First-principles data

compound  space group  system  theory  calculated E_g (direct) [eV]
triclinic zinc tin mercury sulfide Zn3SnHg2S6  P1, triclinic  -3.6% uniaxial strain along [100]  PBEsol  1.056